{"formula": "bilayer of MoSSe (S-Mo-Se from the bottom) on MoSSe (Se-Mo-S from the bottom) midway between AbA BcB and AbA CaC stacking", "case": "stacking listed bottom to top, anions in uppercase, symmetric dual-gate doping, electronic temperature 300 K, fixed atomic positions", "xc": "LDA", "remark": "not checked against measurements", "electronic free energy measured from the AbA BcB registry at an n-type carrier density of 3×10¹³ cm⁻² [meV per unit cell]": 21.29}
{"formula": "bilayer of WSSe (S-W-Se from the bottom) on WSSe (Se-W-S from the bottom) midway between AbA BcB and AbA CaC stacking", "case": "stacking listed bottom to top, anions in uppercase, symmetric dual-gate doping, electronic temperature 300 K, fixed atomic positions", "xc": "LDA", "remark": "not checked against measurements", "electronic free energy measured from the AbA BcB registry at an n-type carrier density of 3×10¹³ cm⁻² [meV per unit cell]": 19.19}